{"compound": "cubic ZnIn2S4", "space_group": "Fd-3m", "system": "bands: hse06, direction: fastest, kelvin: 300, field: 26, length: 50", "method": "ensemble Monte Carlo (on r2SCAN's valleys corrected by HSE06)", "maximum electron drift velocity [10⁷ cm/s]": 1.46, "electric field to reach 90% of the maximum electron drift velocity [kV/cm]": 35, "field E_peak of maximum electron drift velocity [kV/cm]": 48, "electron velocity roll-off from the peak field Ep to 2E_p [%]": 23, "electron drift velocity under an applied field of 26 kV/cm [10⁷ cm/s]": 1.08, "average electron energy at 26 kV/cm [eV]": 0.058}
{"compound": "Mg2HgZnTe4", "space_group": "I-4", "system": "bands: hse06, direction: fastest, kelvin: 300, field: 100, length: 50, alpha: 0.95, height: 0.79", "method": "ensemble Monte Carlo (on r2SCAN's valleys corrected by HSE06, with an input set by hand)", "remark": "with an input chosen by hand", "maximum electron drift velocity [10⁷ cm/s]": 1.39, "electric field to reach 90% of the maximum electron drift velocity [kV/cm]": 22, "field E_peak of maximum electron drift velocity [kV/cm]": 29, "electron velocity roll-off from the peak field Ep to 2E_p [%]": 28, "electron drift velocity under an applied field of 100 kV/cm [10⁷ cm/s]": 0.77, "average electron energy at 100 kV/cm [eV]": 0.774}
{"compound": "CsInP", "space_group": "C2/m", "system": "bands: hse06, direction: fastest, kelvin: 300, field: 100, length: 50", "method": "ensemble Monte Carlo (on r2SCAN's valleys corrected by HSE06)", "maximum electron drift velocity [10⁷ cm/s]": 1.05, "electric field to reach 90% of the maximum electron drift velocity [kV/cm]": 61, "electron velocity roll-off from the peak field Ep to 2E_p [%]": 19, "electron drift velocity under an applied field of 100 kV/cm [10⁷ cm/s]": 1.03, "average electron energy at 100 kV/cm [eV]": 0.254, "transient electron drift velocity averaged over the initial 50 nm at 100 kV/cm [10⁷ cm/s]": 1.33}
{"compound": "KCd4ScTe6", "space_group": "P-3m1", "system": "bands: hse06, direction: fastest, kelvin: 300, field: 100, length: 50", "method": "ensemble Monte Carlo (on r2SCAN's valleys corrected by HSE06)", "remark": "still rising where the simulation ends", "maximum electron drift velocity [10⁷ cm/s]": 0.46}
{"compound": "K4In3AlP4", "space_group": "Pm", "system": "bands: hse06, direction: fastest, kelvin: 300, field: 100, length: 50", "method": "ensemble Monte Carlo (on r2SCAN's valleys corrected by HSE06)", "remark": "with couplings borrowed from higher states", "maximum electron drift velocity [10⁷ cm/s]": 1.02, "electric field to reach 90% of the maximum electron drift velocity [kV/cm]": 92, "electron velocity roll-off from the peak field Ep to 2E_p [%]": 17, "electron drift velocity under an applied field of 100 kV/cm [10⁷ cm/s]": 0.96, "average electron energy at 100 kV/cm [eV]": 0.117, "transient electron drift velocity averaged over the initial 50 nm at 100 kV/cm [10⁷ cm/s]": 0.96}
{"compound": "Cd5P2I4", "space_group": "P31m", "system": "bands: hse06, direction: fastest, kelvin: 300, field: 100, length: 50", "method": "ensemble Monte Carlo (on r2SCAN's valleys corrected by HSE06)", "maximum electron drift velocity [10⁷ cm/s]": 1.10, "electric field to reach 90% of the maximum electron drift velocity [kV/cm]": 31, "field E_peak of maximum electron drift velocity [kV/cm]": 40, "electron velocity roll-off from the peak field Ep to 2E_p [%]": 33, "electron drift velocity under an applied field of 100 kV/cm [10⁷ cm/s]": 0.62, "average electron energy at 100 kV/cm [eV]": 0.737}
{"compound": "inverse spinel MgIn2S4", "space_group": "Imma", "system": "bands: hse06, direction: fastest, kelvin: 300, field: 100, length: 50", "method": "ensemble Monte Carlo (on r2SCAN's valleys corrected by HSE06)", "maximum electron drift velocity [10⁷ cm/s]": 1.96, "electric field to reach 90% of the maximum electron drift velocity [kV/cm]": 52, "electron velocity roll-off from the peak field Ep to 2E_p [%]": 20, "electron drift velocity under an applied field of 100 kV/cm [10⁷ cm/s]": 1.81, "average electron energy at 100 kV/cm [eV]": 0.503, "transient electron drift velocity averaged over the initial 50 nm at 100 kV/cm [10⁷ cm/s]": 2.39}
{"compound": "Cd2InAsS2", "space_group": "Cmc21", "system": "bands: hse06, direction: fastest, kelvin: 300, field: 100, length: 50", "method": "ensemble Monte Carlo (on r2SCAN's valleys corrected by HSE06)", "maximum electron drift velocity [10⁷ cm/s]": 2.27, "electric field to reach 90% of the maximum electron drift velocity [kV/cm]": 21, "field E_peak of maximum electron drift velocity [kV/cm]": 27, "electron velocity roll-off from the peak field Ep to 2E_p [%]": 32, "electron drift velocity under an applied field of 100 kV/cm [10⁷ cm/s]": 1.04, "average electron energy at 100 kV/cm [eV]": 1.230}
{"compound": "Li2GeSe3", "space_group": "Cmc21", "system": "bands: hse06, direction: fastest, kelvin: 300, field: 100, length: 50", "method": "ensemble Monte Carlo (on r2SCAN's valleys corrected by HSE06)", "remark": "with couplings borrowed from higher states", "maximum electron drift velocity [10⁷ cm/s]": 0.50, "electric field to reach 90% of the maximum electron drift velocity [kV/cm]": 300, "electron velocity roll-off from the peak field Ep to 2E_p [%]": 9, "electron drift velocity under an applied field of 100 kV/cm [10⁷ cm/s]": 0.25, "average electron energy at 100 kV/cm [eV]": 0.050, "transient electron drift velocity averaged over the initial 50 nm at 100 kV/cm [10⁷ cm/s]": 0.25}
{"compound": "Mg4InAsSe4", "space_group": "R3m", "system": "bands: hse06, direction: fastest, kelvin: 300, field: 100, length: 50", "method": "ensemble Monte Carlo (on r2SCAN's valleys corrected by HSE06)", "maximum electron drift velocity [10⁷ cm/s]": 2.03, "electric field to reach 90% of the maximum electron drift velocity [kV/cm]": 34, "transient electron drift velocity averaged over the initial 50 nm at 100 kV/cm [10⁷ cm/s]": 3.04, "Monte Carlo electron mobility along the field [cm²/Vs]": 860}
{"compound": "CuAlS2", "space_group": "P-4m2", "system": "bands: hse06, direction: fastest, kelvin: 300, field: 100, length: 50", "method": "ensemble Monte Carlo (on r2SCAN's valleys corrected by HSE06)", "maximum electron drift velocity [10⁷ cm/s]": 1.40, "electric field to reach 90% of the maximum electron drift velocity [kV/cm]": 38, "electron velocity roll-off from the peak field Ep to 2E_p [%]": 16, "electron drift velocity under an applied field of 100 kV/cm [10⁷ cm/s]": 1.24, "average electron energy at 100 kV/cm [eV]": 0.239, "transient electron drift velocity averaged over the initial 50 nm at 100 kV/cm [10⁷ cm/s]": 1.73}
{"compound": "Zn3Be2S5", "space_group": "Cm", "system": "bands: hse06, direction: fastest, kelvin: 300, field: 100, length: 50", "method": "ensemble Monte Carlo (on r2SCAN's valleys corrected by HSE06)", "maximum electron drift velocity [10⁷ cm/s]": 1.57, "electric field to reach 90% of the maximum electron drift velocity [kV/cm]": 120, "electron velocity roll-off from the peak field Ep to 2E_p [%]": 16, "electron drift velocity under an applied field of 100 kV/cm [10⁷ cm/s]": 1.32, "average electron energy at 100 kV/cm [eV]": 0.086, "transient electron drift velocity averaged over the initial 50 nm at 100 kV/cm [10⁷ cm/s]": 1.26}
{"compound": "Ag2SiSeS2", "space_group": "Cmc21", "system": "bands: hse06, direction: fastest, kelvin: 300, field: 100, length: 50", "method": "ensemble Monte Carlo (on r2SCAN's valleys corrected by HSE06)", "maximum electron drift velocity [10⁷ cm/s]": 1.61, "electric field to reach 90% of the maximum electron drift velocity [kV/cm]": 33, "field E_peak of maximum electron drift velocity [kV/cm]": 47, "electron velocity roll-off from the peak field Ep to 2E_p [%]": 32, "electron drift velocity under an applied field of 100 kV/cm [10⁷ cm/s]": 1.03, "average electron energy at 100 kV/cm [eV]": 0.445}
{"compound": "LiZn2AlS4", "space_group": "I-4", "system": "bands: hse06, direction: fastest, kelvin: 300, field: 100, length: 50", "method": "ensemble Monte Carlo (on r2SCAN's valleys corrected by HSE06)", "maximum electron drift velocity [10⁷ cm/s]": 1.64, "electric field to reach 90% of the maximum electron drift velocity [kV/cm]": 89, "field E_peak of maximum electron drift velocity [kV/cm]": 120, "electron velocity roll-off from the peak field Ep to 2E_p [%]": 24, "electron drift velocity under an applied field of 100 kV/cm [10⁷ cm/s]": 1.57, "average electron energy at 100 kV/cm [eV]": 0.142}
{"compound": "BaZnOS", "space_group": "P63mc", "system": "bands: hse06, direction: fastest, kelvin: 300, field: 100, length: 50", "method": "ensemble Monte Carlo (on r2SCAN's valleys corrected by HSE06)", "maximum electron drift velocity [10⁷ cm/s]": 1.73, "electric field to reach 90% of the maximum electron drift velocity [kV/cm]": 170, "field E_peak of maximum electron drift velocity [kV/cm]": 240, "electron velocity roll-off from the peak field Ep to 2E_p [%]": 29, "electron drift velocity under an applied field of 100 kV/cm [10⁷ cm/s]": 1.08, "average electron energy at 100 kV/cm [eV]": 0.063}
{"compound": "PbCd(BO3)2", "space_group": "R-3", "system": "bands: hse06, direction: fastest, kelvin: 300, field: 100, length: 50", "method": "ensemble Monte Carlo (on r2SCAN's valleys corrected by HSE06)", "maximum electron drift velocity [10⁷ cm/s]": 1.55, "electric field to reach 90% of the maximum electron drift velocity [kV/cm]": 530, "electron drift velocity under an applied field of 100 kV/cm [10⁷ cm/s]": 0.50, "average electron energy at 100 kV/cm [eV]": 0.049, "transient electron drift velocity averaged over the initial 50 nm at 100 kV/cm [10⁷ cm/s]": 0.49, "Monte Carlo electron mobility along the field [cm²/Vs]": 59}
{"compound": "Mg2GeO4", "space_group": "Fd-3m", "system": "bands: hse06, direction: fastest, kelvin: 300, field: 100, length: 50", "method": "ensemble Monte Carlo (on r2SCAN's valleys corrected by HSE06)", "maximum electron drift velocity [10⁷ cm/s]": 2.37, "electric field to reach 90% of the maximum electron drift velocity [kV/cm]": 530, "field E_peak of maximum electron drift velocity [kV/cm]": 780, "electron velocity roll-off from the peak field Ep to 2E_p [%]": 23, "electron drift velocity under an applied field of 100 kV/cm [10⁷ cm/s]": 1.18, "average electron energy at 100 kV/cm [eV]": 0.056}
{"compound": "MgInAlS4", "space_group": "I-4", "system": "bands: hse06, direction: fastest, kelvin: 300, field: 100, length: 50", "method": "ensemble Monte Carlo (on r2SCAN's valleys corrected by HSE06)", "maximum electron drift velocity [10⁷ cm/s]": 1.52, "electron velocity roll-off from the peak field Ep to 2E_p [%]": 25, "electron drift velocity under an applied field of 100 kV/cm [10⁷ cm/s]": 1.26, "transient electron drift velocity averaged over the initial 50 nm at 100 kV/cm [10⁷ cm/s]": 1.19, "Monte Carlo electron mobility along the field [cm²/Vs]": 200}
{"compound": "LiAgAl2Te4", "space_group": "I-4", "system": "bands: hse06, direction: fastest, kelvin: 300, field: 100, length: 50", "method": "ensemble Monte Carlo (on r2SCAN's valleys corrected by HSE06)", "maximum electron drift velocity [10⁷ cm/s]": 0.96, "electric field to reach 90% of the maximum electron drift velocity [kV/cm]": 19, "electron velocity roll-off from the peak field Ep to 2E_p [%]": 20, "electron drift velocity under an applied field of 100 kV/cm [10⁷ cm/s]": 0.62, "average electron energy at 100 kV/cm [eV]": 0.226, "transient electron drift velocity averaged over the initial 50 nm at 100 kV/cm [10⁷ cm/s]": 0.92}
{"compound": "wurtzite ZnSe", "system": "bands: hse06, direction: fastest, kelvin: 300, field: 100, length: 50, alpha: 0.77", "method": "ensemble Monte Carlo (on r2SCAN's valleys corrected by HSE06, with an input set by hand)", "remark": "with an input chosen by hand", "maximum electron drift velocity [10⁷ cm/s]": 1.80, "electric field to reach 90% of the maximum electron drift velocity [kV/cm]": 22, "field E_peak of maximum electron drift velocity [kV/cm]": 29, "electron velocity roll-off from the peak field Ep to 2E_p [%]": 33, "electron drift velocity under an applied field of 100 kV/cm [10⁷ cm/s]": 0.87, "average electron energy at 100 kV/cm [eV]": 1.091}
{"compound": "Mg2Cd2InAsSe4", "space_group": "R3m", "system": "bands: hse06, direction: fastest, kelvin: 300, field: 100, length: 50", "method": "ensemble Monte Carlo (on r2SCAN's valleys corrected by HSE06)", "maximum electron drift velocity [10⁷ cm/s]": 2.07, "electric field to reach 90% of the maximum electron drift velocity [kV/cm]": 19, "field E_peak of maximum electron drift velocity [kV/cm]": 27, "electron velocity roll-off from the peak field Ep to 2E_p [%]": 27, "electron drift velocity under an applied field of 100 kV/cm [10⁷ cm/s]": 0.98, "average electron energy at 100 kV/cm [eV]": 1.052}
{"compound": "γ′-GaSe", "space_group": "R-3m", "system": "bands: hse06, direction: fastest, kelvin: 300, field: 100, length: 50", "method": "ensemble Monte Carlo (on r2SCAN's valleys corrected by HSE06)", "maximum electron drift velocity [10⁷ cm/s]": 1.06, "electric field to reach 90% of the maximum electron drift velocity [kV/cm]": 13, "electron velocity roll-off from the peak field Ep to 2E_p [%]": 9, "electron drift velocity under an applied field of 100 kV/cm [10⁷ cm/s]": 0.79, "average electron energy at 100 kV/cm [eV]": 0.439, "transient electron drift velocity averaged over the initial 50 nm at 100 kV/cm [10⁷ cm/s]": 2.36}
{"compound": "Li2Cd3GeTe3Se3", "space_group": "P1", "system": "bands: hse06, direction: fastest, kelvin: 300, field: 100, length: 50", "method": "ensemble Monte Carlo (on r2SCAN's valleys corrected by HSE06)", "maximum electron drift velocity [10⁷ cm/s]": 0.94, "electric field to reach 90% of the maximum electron drift velocity [kV/cm]": 60, "electron velocity roll-off from the peak field Ep to 2E_p [%]": 16, "electron drift velocity under an applied field of 100 kV/cm [10⁷ cm/s]": 0.93, "average electron energy at 100 kV/cm [eV]": 0.227, "transient electron drift velocity averaged over the initial 50 nm at 100 kV/cm [10⁷ cm/s]": 1.12}
{"compound": "LaAgOS", "space_group": "P4/nmm", "system": "bands: hse06, direction: fastest, kelvin: 300, field: 100, length: 50, alpha: 0.76", "method": "ensemble Monte Carlo (on r2SCAN's valleys corrected by HSE06, with an input set by hand)", "remark": "with an input chosen by hand, still rising where the simulation ends", "maximum electron drift velocity [10⁷ cm/s]": 1.80}
{"compound": "HgZnSeS", "space_group": "I212121", "system": "bands: r2scan, direction: fastest, kelvin: 300, field: 100, length: 50", "method": "Monte Carlo on r2SCAN's valleys", "maximum electron drift velocity [10⁷ cm/s]": 2.10, "electric field to reach 90% of the maximum electron drift velocity [kV/cm]": 17, "transient electron drift velocity averaged over the initial 50 nm at 100 kV/cm [10⁷ cm/s]": 4.22, "Monte Carlo electron mobility along the field [cm²/Vs]": 1300}
{"compound": "HgZn2Se3", "space_group": "I-4m2", "system": "bands: hse06, direction: fastest, kelvin: 300, field: 100, length: 50", "method": "ensemble Monte Carlo (on r2SCAN's valleys corrected by HSE06)", "maximum electron drift velocity [10⁷ cm/s]": 1.76, "electric field to reach 90% of the maximum electron drift velocity [kV/cm]": 15, "field E_peak of maximum electron drift velocity [kV/cm]": 19, "electron velocity roll-off from the peak field Ep to 2E_p [%]": 33, "electron drift velocity under an applied field of 100 kV/cm [10⁷ cm/s]": 0.71, "average electron energy at 100 kV/cm [eV]": 1.202}
{"compound": "LiYZnAs2", "space_group": "P3m1", "system": "bands: hse06, direction: fastest, kelvin: 300, field: 100, length: 50", "method": "ensemble Monte Carlo (on r2SCAN's valleys corrected by HSE06)", "maximum electron drift velocity [10⁷ cm/s]": 0.76, "electric field to reach 90% of the maximum electron drift velocity [kV/cm]": 87, "electron drift velocity under an applied field of 100 kV/cm [10⁷ cm/s]": 0.73, "average electron energy at 100 kV/cm [eV]": 0.126, "transient electron drift velocity averaged over the initial 50 nm at 100 kV/cm [10⁷ cm/s]": 0.75, "Monte Carlo electron mobility along the field [cm²/Vs]": 120}
{"compound": "Cd4ZnS5", "space_group": "I-4", "system": "bands: hse06, direction: fastest, kelvin: 300, field: 100, length: 50", "method": "ensemble Monte Carlo (on r2SCAN's valleys corrected by HSE06)", "maximum electron drift velocity [10⁷ cm/s]": 2.01, "electric field to reach 90% of the maximum electron drift velocity [kV/cm]": 49, "field E_peak of maximum electron drift velocity [kV/cm]": 62, "electron velocity roll-off from the peak field Ep to 2E_p [%]": 34, "electron drift velocity under an applied field of 100 kV/cm [10⁷ cm/s]": 1.56, "average electron energy at 100 kV/cm [eV]": 1.173}
{"compound": "3R-InSe", "system": "bands: hse06, direction: fastest, kelvin: 300, field: 20, length: 50", "method": "ensemble Monte Carlo (on r2SCAN's valleys corrected by HSE06)", "maximum electron drift velocity [10⁷ cm/s]": 1.38, "electric field to reach 90% of the maximum electron drift velocity [kV/cm]": 11, "field E_peak of maximum electron drift velocity [kV/cm]": 16, "electron velocity roll-off from the peak field Ep to 2E_p [%]": 33, "electron drift velocity under an applied field of 20 kV/cm [10⁷ cm/s]": 1.32, "average electron energy at 20 kV/cm [eV]": 0.263}
{"compound": "NaBeP", "space_group": "P63/mmc", "method": "ensemble Monte Carlo (on r2SCAN's valleys corrected by HSE06)", "remark": "still rising where the simulation ends", "maximum electron drift velocity [10⁷ cm/s]": 1.07}
{"compound": "LiYCd2Te4", "space_group": "P3m1", "system": "bands: hse06, direction: fastest, kelvin: 300, field: 100, length: 50, deformation: 0.5", "method": "ensemble Monte Carlo (on r2SCAN's valleys corrected by HSE06, with an input set by hand)", "remark": "with an input chosen by hand, still rising where the simulation ends", "maximum electron drift velocity [10⁷ cm/s]": 0.69}
{"compound": "AgGa3As2S2", "space_group": "P-4m2", "system": "bands: hse06, direction: fastest, kelvin: 300, field: 100, length: 50", "method": "ensemble Monte Carlo (on r2SCAN's valleys corrected by HSE06)", "maximum electron drift velocity [10⁷ cm/s]": 1.94, "electric field to reach 90% of the maximum electron drift velocity [kV/cm]": 13, "field E_peak of maximum electron drift velocity [kV/cm]": 17, "electron velocity roll-off from the peak field Ep to 2E_p [%]": 29, "electron drift velocity under an applied field of 100 kV/cm [10⁷ cm/s]": 0.84, "average electron energy at 100 kV/cm [eV]": 0.646}